{"formula": "cubic BaSi₂", "case": "chromium on the silicon site, 1 out of 16", "xc": "r2SCAN", "remark": "doubtful: the moment doesn't fit the electron count, so bands are partly filled on this k-mesh", "net spin magnetisation per cell [μB]": 4.371, "max. atomic spin moment ms [μB]": 3.753}
{"formula": "AlNbO₄", "sg": "No. 13", "case": "magnesium on the aluminum site, 1 out of 8", "xc": "r2SCAN+rVV10", "net spin magnetisation per cell [μB]": 0.970, "max. atomic spin moment ms [μB]": 0.060}